{"compound": "LiMoO₂", "space_group": "C2/m", "method": "r2SCAN+U", "volume [Å³ per atom]": 10}
{"compound": "CdGeTeSe", "space_group": "P3m1", "method": "r2SCAN+rVV10", "volume [Å³ per atom]": 28}